| compound | system | functional | remark | Si 2p binding energy minus its mean over interior atoms of the silicon without the defect [eV] |
|---|---|---|---|---|
| SiO2 on Si(001) (model 2) | Si atom (bonded to 1 H at 1.49 Å and 3 Si at 2.36 to 2.39 Å; bonded to the added H; 2.5 Å into the Si from the interface) at a regular Si-Si bond with added 2 H (charge 0; 1.3 Å into the Si from the interface) in a stack | HSE06 ΔSCF | atoms' shifts narrowly missed their lab check; one small model of the interface; atoms move off their sites; the named bond stays whole, and another breaks; the frozen core made Si's shifts 12% too large in test molecules | 0.15 |